{"compound": "monoclinic HfO₂(1̄11) hydroxylated to 2.3 terminal OH/nm² and 2.3 bridging OH/nm²", "system": "reaction O-H* + SiH(NMe2)3 → O-SiH(NMe2)2* + HNMe2 (first ligand exchange), lateral cell size 1.31 nm²", "method": "HSE06-D3(BJ)//r2SCAN+rVV10", "remark": "r2SCAN+rVV10 missed its lab check on barriers; a higher saddle may lie on the way", "activation barrier (from the adsorbed state) [eV]": 0.46, "transition-state energy (relative to the separated reactants) [eV]": -0.94}
{"compound": "HfF₄(100) plus one HfF₄ unit", "system": "reaction HfI3* + F* + SiI4(g) → HfI4* + SiFI3(g) at the added Hf atom (originally bonded to 6 F), A = 1.52 nm² per surface cell", "method": "HSE06-D3(BJ)//r2SCAN+rVV10", "remark": "not checked against measurements", "reaction energy of the ligand's uptake [eV]": 0.07}
{"compound": "zincblende SiGe", "system": "Ni(Si) defect, an ordered alloy, charge -2, spin 1, about C3v symmetry, nucleus: Si with 4 Ge at 2.40 to 2.41 Å, 3.87 Å from the atom with the most spin, mean of 6 alike", "method": "PBEsol on HSE06 geometries", "remark": "not a gapped ground state in this method", "net spin on the atom (in its Voronoi cell) [electrons]": 0.040}
{"compound": "aqueous-phase scission of the Si-O linkage by H₂PO₄⁻ in the Si(CH₃)₂(OH)-OSi(OH)₃ cluster representing an organosilicate low-κ dielectric", "system": "3 additional explicit H₂O, etchant at 1 mol L⁻¹, associative reaction path", "method": "r2SCAN-D4/SMD//B3LYP-D4", "remark": "this method missed its lab check; in ωB97M-V/SMD it lies below a neighboring minimum, so is no barrier from that side", "Gibbs energy of the first transition state relative to the separated reactants (Si-O forms and H transfer, 25 °C) [kJ/mol]": 74.5}